compound & space group & case & theory & remark & result \\
\hline
cyclic C(CH3)CH2CH2CH2CH2CH2 adsorbed on the Mo(110) surface & - & - & rev-vdW-DF2 & - & net QTAIM charge on the adsorbate -0.41 e; adsorption-induced work function shift Δφ for a surface area of 1.12 nm² per adsorbate -1.07 eV; harmonic ν_max of the adsorbate 3011 cm⁻¹ \\
NH2/NH-terminated β-Si3N4(0001) (6.0 NH2 nm⁻², 6.0 NH nm⁻²) & - & reaction N-H* + MoF6 → N-MoF5* + HF (first ligand exchange), surface cell area 1.50 nm² & r2SCAN+rVV10 & not checked against measurements; other bonds change too & energy of the separated products relative to the separated reactants -0.95 eV; reaction energy from separated reactants to adsorbed products, before desorption -1.01 eV; desorption energy of the gas-phase product 0.07 eV \\
hexagonal VSi2 & No. 180 & Al_V center & r2SCAN + defect scattering theory & not checked against measurements; only the initial slope, as a whole at.% may add far less & direction-averaged residual resistivity per atomic percent in the dilute limit 62.9 μΩ cm per at.%; Δρ_0,a/c in the dilute limit 80.6 μΩ cm per at.%; dilute-limit defect resistivity per at.% for current along c 27.6 μΩ cm per at.% \\
pristine Ir(111) & - & Cl atom (bonded to Mo, and to Ir of the surface; Cl-Mo 2.82 Å, Cl-surface Ir 2.36 Å) of intact adsorbed MoOCl4, surface coverage 0.98 nm⁻² & PBEsol ΔSCF on r2SCAN+rVV10 geometries & not checked against measurements; partly dissociated, with a bond stretched by over 18%; at best metastable, as a reacted form is lower & Cl 2p3/2 binding energy shift relative to Cl bonded to Mo in gas-phase MoOCl4 (work function of the adsorbate-free surface added) -2.46 eV \\